Task: estimate the r2SCAN+rVV10 result for the (11-21) hexagonal antiperovskite Ba3BiN surface (remark: may be polar).
Answer: surface energy 0.67 J/m2

Q: What does r2SCAN+rVV10 give for the (20-1) RaSeS surface (C2/m) (remark: perhaps lowered by a distortion)?
A: The surface energy is 0.42 J/m2.

Task: estimate the r2SCAN meta-GGA result for the (10-12) CaAuPb surface (P-6m2).
Answer: surface energy 0.75 J/m2

Q: What does r2SCAN+rVV10 give for the (0001) surface of RbYS2 (P-3m1)?
A: The surface energy is 0.64 J/m2.

Q: What does r2SCAN+rVV10 give for the (20-21) surface of LaPtPb (P-62m)?
A: The surface energy is 1.11 J/m2.

Task: estimate the r2SCAN+rVV10 result for the (10-10) Y2ThTe3 surface (P-6m2).
Answer: surface energy 0.86 J/m2

Q: What does DFT (PBE) give for the (101) surface of tetragonal Mo5Si3 (I4/mcm)?
A: The surface energy is 2.29 J/m2.

Q: What does r2SCAN+rVV10 give for the (001) surface of LaScSe3 (Pnma)?
A: The surface energy is 0.83 J/m2.